According to r²SCAN+rVV10, Cs2Ba4Ag2Au21 (No. 12) has an atomic volume of 24 A^3/atom.